Computed values

AlN(0001) with 3/4 ML NH₂ and 1/4 ML NH₃ on the top-layer Al atoms, reaction N-H* + RuCp2 → N-Ru(C5H5)* + CpH (RuCp2 = bis(cyclopentadienyl)ruthenium), supercell area 1.00 nm², p_gas = 10 Pa by transition-state theory on r2SCAN+rVV10 (remark: this method missed its lab check on sticking probabilities; the polar slab has an unscreened field) -> Arrhenius activation energy at 250 °C, relative to the adsorbed state 3.46 eV, log10 A (s⁻¹), reaction from the adsorbed state, 250 °C 12.8, log10(k/s⁻¹) from the adsorbed state at 250 °C -20.5, log10 k_r (reverse reaction, k_r in s⁻¹) at 250 °C 12.7, log10 of the fraction of impinging molecules that react at 250 °C -32.4
amorphous InGaZnO₄ with an areal OH density of 6.9 groups/nm², reaction O-H* + O-SiMe2(NMe2)* → (O)2SiMe2* + HNMe2 (later ligand exchange; following O-H* + SiMe2(NMe2)2 → O-SiMe2(NMe2)* + HNMe2; the grafted Si is bonded to one O of the surface), surface cell area 1.16 nm² by r2SCAN+rVV10 (remark: may be largely strain; one patch of a glass that a learned potential made; other bonds change too) -> ZPE correction to the reaction energy, with separated products as the final state 0.04 eV
C₂H₅* dissociation to C₂H₄* + H* over Si-terminated TiSi(210) (lattice constants b < c < a) by harmonic transition-state theory on optB88-vdW//rev-vdW-DF2 (remark: the same calculation in rev-vdW-DF2 missed its lab check on barriers) -> log10(k_1/s⁻¹), forward step, T = 200 °C 7.5, log10(k_1/s⁻¹), forward step, T = 300 °C 8.5, log10(k_1/s⁻¹), forward step, T = 400 °C 9.2, log10 of the reverse rate constant in s⁻¹ at 300 °C, per site at unit coverages 10.7
pair of neutral Rh and Lu atoms in vacuum, lowest state found, E(AB) − E(A) − E(B) by scalar-relativistic r2SCAN (remark: not checked against measurements) -> interaction potential at an internuclear distance of 0.35 Å 10621.8 eV, interaction potential at an internuclear distance of 0.4 Å 7252.2 eV, interaction potential at an internuclear distance of 0.45 Å 5054.2 eV, interaction potential at an internuclear distance of 0.5 Å 3538.6 eV, interaction potential at an internuclear distance of 0.6 Å 1861.0 eV, interaction potential at an internuclear distance of 0.7 Å 1050.9 eV
rutile cell of 8 TiO₂ formula units in which tin replaces 1 of the titanium atoms, single-domain (110) film, -2% epitaxial strain, C2/m phase, parent rutile axes a ≤ b, T = 0 K, fixed strain by PBEsol (remark: the same calculation in r2SCAN+rVV10 missed its lab check; undoped rutile TiO2 comes out much too soft) -> smallest principal value of the zero-frequency dielectric tensor 64.5, intermediate principal static dielectric constant 72.4, static dielectric constant κ along the highest-permittivity principal axis 90.6
SiC (No. 186), 4H, strained along the (112̄0) normal, no Poisson relaxation by r2SCAN -> frequency of the softest non-translational phonon mode in a small supercell under 21% tensile strain (negative values denote imaginary modes) 5.38 THz
gas-phase reaction CdCl2 → CdCl + Cl by a collision-limit estimate on ωB97M-V//PBE0-D3(BJ) (remark: not checked against measurements) -> log10 of the upper-bound first-order rate constant (s⁻¹) in the high-pressure limit at 200 °C -25.8, log10 of the upper-bound first-order rate constant (s⁻¹) in the high-pressure limit at 300 °C -18.3, log10 of the upper-bound first-order rate constant (s⁻¹) in the high-pressure limit at 400 °C -13.1
silicon (100)-(2×1) whose dimers each hold one OH and one hydrogen, all OH on the same side of the row, after 0.8 OH per nm² are replaced by fluorine, removal of one surface atom as SiF(g), surface unit cell of 1.18 nm² by rev-vdW-DF2//r2SCAN+rVV10 (remark: not checked against measurements; an upper bound) -> removal energy at the easiest site found, with any ligands taken from the surface 5.76 eV
bixbyite In₂O₃, pair made of nitrogen incorporated on the oxygen sublattice and a missing indium atom, charge +2, C1 symmetry, further mode above the host's phonon bands: the 3rd highest of 4, largest on an O with 3 In as neighbours by r2SCAN (remark: the defect has a further local mode, which wasn't calculated) -> harmonic frequency ω 658 cm^-1
bare Mo(110), reaction MoCl5 → MoCl4* + Cl* at a full inhibitor layer of 1,2,4-triazole (bound by triazole → C2H3N3*; 2.6 per nm²), less one molecule per cell,, 1.54 nm² cell, gas at 10 Pa by transition-state theory on rev-vdW-DF2//r2SCAN+rVV10 (remark: not checked against measurements; an upper limit; with estimated vibrations) -> log10 of the fraction of impinging molecules that react at 400 °C 0.0
bare TiN(111), ending in Ti, surface N atom (bonded to 6 Ti; 1.1 Å below the surface's top heavy atom; one of 12 alike) by r2SCAN on r2SCAN+rVV10 geometries -> Bader atomic charge q(N) in the electronic ground state -1.89 e, N Bader charge (core-hole state, incl. hole charge) -1.55 e
NiAl (No. 221), (6 5 1̄) surface plane, miscut from (110), without reconstruction by PBEsol (remark: not checked against measurements) -> surface energy 1.96 J/m^2
aqueous cleavage of the Ge-F bond of Ge(OH)3-F by H2O2 (keeping its O-O bond), 3 extra explicit H2O, [etchant] = 1 M, associative pathway by ωB97M-V/SMD//B3LYP-D4 (remark: this method missed its lab check) -> ΔG‡(25 °C, largest rise from reactants or any earlier minimum) 51.6 kJ/mol, log10 of the Eyring rate constant per bond (s⁻¹) at 25 °C and 1 M etchant 3.8, log10 k_Eyring (second order, per bond, k in L mol⁻¹ s⁻¹, dilute limit, 25 °C) 3.8
amorphous In-Ga-Zn oxide (In:Ga:Zn = 5:1:6), O atom (of a hydroxyl; neighbours Zn at 2.10 Å (which has 4 O), In at 2.28 Å (5 O), In at 2.36 Å (6 O); H at 0.998 Å; 1.0 Å from the defect) at interstitial H (charge +1; as a hydroxyl; nearest metals Zn at 2.5 Å, In at 2.6 Å, In at 2.7 Å, In at 3.1 Å and Ga at 3.2 Å) by r2SCAN (remark: not checked against measurements; a learned potential made the glass; without the cell's charged background, about 0.2 eV higher per unit of positive charge; with the core hole its sign may differ) -> O 1s BE shift (initial state only) vs. mean O BE of the defect-free film 0.69 eV, ΔE_B(O 1s, initial state) with respect to the same site in the defect-free cell 1.06 eV
clean Cu(111) surface, reaction HfCp(NMe2)3 → C11H22HfN3* + H* (by C-H scission; HfCp(NMe2)3 = (cyclopentadienyl)tris(dimethylamido)hafnium), supercell area 0.88 nm², p_gas = 10 Pa by transition-state theory on optB88-vdW//r2SCAN+rVV10 (remark: r2SCAN+rVV10 missed its lab check on sticking probabilities; assumes that the H is carried off; crowded by its periodic images) -> log10 of the net rate per site in s⁻¹ at 150 °C, ignoring competing reactions 4.0, log10 of the net rate per site in s⁻¹ at 250 °C, ignoring competing reactions 3.3, log10 of the net rate per site in s⁻¹ at 350 °C, ignoring competing reactions 2.5, log10 of the net rate per site in s⁻¹ at 450 °C, ignoring competing reactions 1.8
gaseous ZrF4(PMe3)⁻, doublet, anion of: tetrafluoro(trimethylphosphine)zirconium by ωB97X-D3(BJ) (remark: the ion is at best metastable) -> zero-point energy 3.301 eV
Si(001) with an overlayer of SiO₂ (model 2), O atom (bonded to 2 Si at 1.67 to 1.68 Å with an angle of 142°; 2.9 Å from the defect's centre; 2.0 Å into the Si from the interface) at a regular Si-Si bond with added 2 H (charge 0; 1.3 Å into the Si from the interface) in a stack by HSE06 (remark: one small model of the interface; atoms move off their sites; the named bond stays whole, and another breaks) -> IAO atomic charge of oxygen in the electronic ground state -0.88 e
reaction Ni(CH₂CHCH₂)₂(g) + 2/3 Si₃H₈(g) → NiSi₂(s) + 2 CH₃CHCH₂(g) + 5/3 H₂(g) by ωB97M-V with measured sublimation enthalpies and rev-vdW-DF2's formation energy of the solid (remark: this method missed its lab check) -> reaction enthalpy ΔH at T = 298 K -3.86 eV
3C-SiC (F-43m) with Al on 1.56% of the Si sites (7.6×10²⁰ cm⁻³), periodic array of neutral dopants, at the undoped r2SCAN lattice by r2SCAN (remark: not checked against measurements) -> mean linear eigenstrain of the cell 0.089 %, linear lattice dilation per unit dopant density 1.18 Å³, calculated change in E_g due only to the lattice strain from the dopants 0.002 eV
fluorite CaF₂, interstitial nitrogen atom by DD-RSH-CAM (remark: a lower state may be missing; a further charge may be stable; the carriers may be the host's own; a charge may not be stable; this method missed its lab check) -> maximum stable charge state 3 e
B substituting for Si at the coincidence interface of tetragonal MoSi2(110) with Ta-terminated WC-type TaN(0001), one solute atom per 0.71 nm², matched at 4:9 surface cells, rotated by 0.1°, TaN strained by 2.8% and 2.5% by PBEsol (remark: the same calculation in r2SCAN missed its lab check; an idealized interface, with no sites tried inside the TaN; the conductor would break within itself first) -> Rice-Wang embrittlement energy per solute atom, signed negative for embrittlers and positive for cohesion enhancers, solute ending up on the TaN fracture surface 0.77 eV
overall reaction IrF₆(g) + 3 HCHO(g) → Ir(s) + 3 CO(g) + 6 HF(g) by ωB97M-V with measured sublimation enthalpies (remark: this method missed its lab check) -> reaction enthalpy ΔH at T = 298 K -7.40 eV
monolayer 1T-SnS2 by r2SCAN+rVV10 (remark: a thin slab's edges, which may be those of its other face) -> valence band maximum relative to the vacuum level -7.12 eV, conduction band minimum relative to the vacuum level -5.16 eV
clean Ru(0001) surface, reaction [C6H15O3Si]* + Hf(NEtMe)4 → NEtMe* + [C6H15O3Si]Hf(NEtMe)3* (Hf(NEtMe)4 = tetrakis(ethylmethylamido)hafnium) at a full inhibitor layer of trimethoxy(propyl)silane (bound by Si(nPr)(OMe)3 → SiC6H15O3* + ½ H2; 1.9 per nm²), supercell area 1.57 nm², p_gas = 10 Pa by transition-state theory on r2SCAN+rVV10 (remark: not checked against measurements; with estimated vibrations) -> log10 A (s⁻¹), reaction from the adsorbed state, 250 °C 9.7, log10(k/s⁻¹) from the adsorbed state at 250 °C -14.5